DFT results

According to HSE06-D3(BJ) on r2SCAN+rVV10 geometries, the WSSe/WSSe bilayer (AbA BcB, bottom layer S-W-Se, top layer Se-W-S, both read upward) (under 2 GPa of vertical compressive stress, atomic planes lettered upward, capitals mark anions) (remark: not checked against measurements) has a potential step (top vacuum minus bottom vacuum) of -55.6 mV.

According to rev-vdW-DF2, an antiparallel bilayer of CdCl2 on HfSe2 in AbC AcB stacking (sites lettered from the bottom, anions in capitals, strained to a common lattice) (remark: not checked against measurements) has a potential step (top vacuum minus bottom vacuum) of 57.0 mV, a wavenumber of the rigid-layer shear mode of 14.7 cm-1 and a rigid-layer LBM frequency of 29.4 cm-1.

At the HSE06-D3(BJ) on r2SCAN+rVV10 geometries level, a 6-layer stack of WS2 in AbA BcB CaC BcB CaC AbA stacking (sites lettered from the bottom, anions in capitals) (remark: not checked against measurements) shows a potential step (top vacuum minus bottom vacuum) of -145.8 mV and a 2D polarization Pz (+z upward, normal to the layers) of -1.291 pC/m.

According to HSE06-D3(BJ) on r2SCAN+rVV10 geometries, SnSSe/SnS2 heterobilayer (top/bottom) in AbC/BaC stacking, upper layer Se-Sn-S bottom to top (stacking listed bottom to top, anions in uppercase, layers strained to a common in-plane lattice constant) (remark: not checked against measurements) has a potential step (top vacuum minus bottom vacuum) of -290.6 mV.

At the HSE06-D3(BJ) on r2SCAN+rVV10 geometries level, a bilayer of HfSSe (Se-Hf-S from the bottom) on HfSe2 in AbC AcB stacking (sites lettered from the bottom, anions in capitals, strained to a common lattice) (remark: not checked against measurements) shows a potential step (top vacuum minus bottom vacuum) of 115.1 mV.

According to optB86b-vdW, a SnS2-supported ZrSSe layer (S-Zr-Se bottom to top) in the registry halfway between AbC AcB and AbC BaC (stacking listed bottom to top, anions in uppercase, layers strained to a common in-plane lattice constant) (remark: not checked against measurements) has a potential step (top vacuum minus bottom vacuum) of -16.5 mV.

At the r2SCAN+rVV10 level, 2L PbBr2 (CdI2-type) in antiparallel AbC AcB stacking (stacking sequence read from the bottom up, capital letters denote anions) (remark: not checked against measurements) shows a potential step (top vacuum minus bottom vacuum) of -34.7 mV, an interlayer electrostatic potential difference (top minus bottom, averaged over each layer's atoms) of -36.0 mV and a Δne transferred from the lower to the upper layer of 0.73 ×10¹² cm⁻².

According to optB86b-vdW, a bilayer of BiTeBr (Te-Bi-Br from the bottom) in AbC BcA stacking (stacking sequence read from the bottom up, capital letters denote anions) (remark: not checked against measurements) has a potential step (top vacuum minus bottom vacuum) of -1545.1 mV, a wavenumber of the rigid-layer shear mode of 11.1 cm-1 and a rigid-layer LBM frequency of 22.3 cm-1.

At the optB86b-vdW level, a parallel bilayer of CdCl2 on SnSe2 in AbC BcA stacking (sites lettered from the bottom, anions in capitals, strained to a common lattice) (remark: not checked against measurements) shows a potential step (top vacuum minus bottom vacuum) of 56.8 mV, a wavenumber of the rigid-layer shear mode of 14.3 cm-1 and a rigid-layer LBM frequency of 28.8 cm-1.

At the HSE06-D3(BJ) on r2SCAN+rVV10 geometries level, a stack of two α-In2Se3-type Ga2Te3 quintuple layers in the AbBcA BaCcB configuration with their tetrahedrally coordinated sides at the outer surfaces (stacking sequence read from the bottom up, capital letters denote anions) (remark: not checked against measurements; a layer's own planes slip at some shifts, so it may keep its form only by symmetry) shows a potential step (top vacuum minus bottom vacuum) of 63.8 mV.

At the optB86b-vdW level, InS/ZrSe2 bilayer with InS in the GaSe structure on top, parallel, AbC BccB stacking (stacking listed bottom to top, anions in uppercase, layers strained to a common in-plane lattice constant) (remark: not checked against measurements) shows a potential step (top vacuum minus bottom vacuum) of -51.9 mV, a wavenumber of the rigid-layer shear mode of 11.6 cm-1 and a rigid-layer LBM frequency of 29.0 cm-1.

According to HSE06-D3(BJ) on r2SCAN+rVV10 geometries, a bilayer of SnSSe (S-Sn-Se from the bottom) midway between AbC AcB and AbC BaC stacking (stacking sequence read from the bottom up, capital letters denote anions) (remark: not checked against measurements) has a potential step (top vacuum minus bottom vacuum) of 605.6 mV.